When Mg at the (10-12)[1-210] symmetric tilt grain boundary of hcp Ru (one impurity atom per 0.69 nm²) is calculated with r2SCAN meta-GGA (remark: not checked against measurements), the E(solute at its as-cleaved free-surface site) − E(solute on a substitutional site in bulk Ru) is -0.95 eV.